Computed values

rev-vdW-DF2 run on CH3CCH adsorbed on Al-terminated NiAl(100) (remark: this method missed its lab check on binding energies) finished: harmonic ΔG_ads at 200 °C, 10 Pa = -1.58 eV, harmonic ΔG_ads at 300 °C, 10 Pa = -1.31 eV, harmonic ΔG_ads at 400 °C, 10 Pa = -1.04 eV
r2SCAN+rVV10//rev-vdW-DF2 run on CH₃CHCHC(CH₃)O on the Al/Ru-terminated (110) surface of RuAl (remark: the same calculation in rev-vdW-DF2 missed its lab check on binding energies; the slab's lower magnetic state isn't used) finished: harmonic ΔG_ads at 200 °C, 10 Pa = -1.20 eV, harmonic ΔG_ads at 300 °C, 10 Pa = -0.89 eV, harmonic ΔG_ads at 400 °C, 10 Pa = -0.59 eV
rev-vdW-DF2 run on Al(C₂H₅)₂I on Al/Cu-terminated η2-CuAl(001) (axis setting b < c < a) (remark: this method missed its lab check on binding energies) finished: harmonic ΔG_ads at 200 °C, 10 Pa = -0.50 eV, harmonic ΔG_ads at 300 °C, 10 Pa = -0.22 eV, harmonic ΔG_ads at 400 °C, 10 Pa = 0.06 eV
rev-vdW-DF2 run on Ni(tmeda)Cl2 adsorbed on Al-terminated Ni2Al3(10-11), tmeda: tetramethylethylenediamine (remark: this method missed its lab check on binding energies) finished: harmonic ΔG_ads at 200 °C, 10 Pa = -3.57 eV, harmonic ΔG_ads at 300 °C, 10 Pa = -3.29 eV, harmonic ΔG_ads at 400 °C, 10 Pa = -3.02 eV
RPBE//rev-vdW-DF2 run on CH₂CCHCCH adsorbed on the Ir (100) facet (remark: the same calculation in rev-vdW-DF2 missed its lab check on binding energies) finished: harmonic ΔG_ads at 200 °C, 10 Pa = -2.63 eV, harmonic ΔG_ads at 300 °C, 10 Pa = -2.29 eV, harmonic ΔG_ads at 400 °C, 10 Pa = -1.96 eV